## rhombohedral Cs₈Ga₂₇Sb₁₉ in R3
PBEsol-1/2 results
difference between the minimum direct gap and the fundamental gap in PBEsol-1/2: 0.00 eV